NbAuAl in P63/mmc was studied in DFT (PBEsol), where its bulk modulus equals 172 GPa.
ordered Cd0.75Zn0.25S0.25Se0.75 in P3m1, no. 156 was studied in DFT (PBEsol), where its bulk modulus equals 55 GPa.